First-principles data

With DFT (PBEsol), we obtain for Ba2AgSbO6 [I4/m, No. 87] (remark: doubtful) a harmonic average of the effective mass of holes over crystal directions of 2.232 mₑ.
Calculations on Pb3ZnSe4 [Amm2] with vdW-DF2 yield a harmonic average of the effective mass of holes over crystal directions of 0.336 mₑ.